First-principles data

Crystal  System  Method  Remark  Result
β-Si3N4(0001) (NH2: 6.0 nm⁻², NH: 6.0 nm⁻²)  band of the C-H stretch of CH bonded to two C (5 modes per cell) at the reacting site after the step N-H* + SiPh(OMe)3 → N-SiPh(OMe)2* + MeOH, supercell cross-section 1.5 nm²  rev-vdW-DF2  not checked against measurements; the product may have lower forms  infrared intensity per cell for polarization perpendicular to the surface 4.5 km/mol
clean Si(100)-p(2×2) with buckled dimers  band of the Si-O stretch of O bonded to Mo and Si (one mode per cell) at the reacting site after the step MoO2Cl2 → MoO2Cl* + Cl*, supercell cross-section 1.2 nm²  GGA-PBEsol  not checked against measurements; the product may have lower forms  infrared intensity per cell for polarization perpendicular to the surface 13 km/mol
α-cristobalite SiO2(101) with 4.9 single silanols per nm²  band of the Si-O stretch of OH bonded to Si (one mode per cell) at the reacting site after the step O-H* + Ir(EtCp)(cod) → O-Ir(cod)* + EtCpH (cod = 1,5-cyclooctadiene), 1.6 nm² cell  GGA-PBEsol  not checked against measurements; another conformer than in r2SCAN+rVV10; the product may have lower forms  infrared intensity per cell for polarization perpendicular to the surface 30 km/mol
hydroxylated bixbyite Y2O3(111), with 3.1 bridging OH per nm²  band of the antisymmetric Mo-O stretch of O bonded to Mo and Y (2 modes per cell) at the reacting site after the step O-H* + MoO2Cl2 → O-MoO2Cl* + HCl, 1.9 nm² cell  GGA-PBEsol  not checked against measurements; the product may have lower forms; rough, from few k-points  sum of the two in-plane components of the infrared intensity per cell 860 km/mol
amorphous InGaZnO4 with 6.9 OH per nm²  band of the C-C stretch of CH3 bonded to C (mixed with the rock of CH3 bonded to C; the lower in wavenumber of 2 such; 2 modes per cell) at the reacting site after the step O-H* + Si(OEt)4 → O-Si(OEt)3* + EtOH, 1.2 nm² cell  GGA-PBEsol  not checked against measurements; one small patch, and a learned potential made the glass; the product may have lower forms; rough, from few k-points  sum of the two in-plane components of the infrared intensity per cell 130 km/mol
amorphous HfO2 surface with 6.7 OH groups per nm²  band of the antisymmetric Hf-O stretch of O bonded to two Hf (one mode per cell) at the reacting site after the step O-HfCl3* + H2O → O-HfCl2(OH)* + HCl (earlier: HfCl4 binds at O-H and loses Cl as HCl), supercell cross-section 1.2 nm²  GGA-PBEsol  not checked against measurements; one small patch, and a learned potential made the glass; the product may have lower forms  infrared intensity per cell for polarization perpendicular to the surface 20 km/mol
Ru(0001) (clean)  band of the antisymmetric deformation of CH3 bonded to three Ru (2 modes per cell) at the reacting site after the step InMe3 → InMe2* + Me*, supercell cross-section 1.0 nm²  GGA-PBEsol  not checked against measurements; the product may have lower forms  infrared intensity per cell for polarization perpendicular to the surface 0.0 km/mol
Mo(110) (clean)  band of the O-H stretch of OH bonded to three Mo (one mode per cell) at the reacting site before the step OH* → O* + H* (earlier: OH is adsorbed alone), supercell cross-section 1.1 nm²  rev-vdW-DF2  not checked against measurements  infrared intensity per cell for polarization perpendicular to the surface 36 km/mol
surface-hydroxylated α-Al2O3(0001) with bridge-bonded OH at an areal density of 15.3 nm⁻²  band of the Al-O stretch of OH bonded to two Al (mixed with the bend of OH bonded to two Al; 3 modes per cell) at the reacting site after the step O-H* + O-MoF5* → (O)2MoF4* + HF (earlier: MoF6 binds at O-H and loses F as HF), supercell cross-section 1.4 nm²  rev-vdW-DF2  not checked against measurements; the product may have lower forms; less sure, as it couples to atoms that were held  infrared intensity per cell for polarization perpendicular to the surface 20 km/mol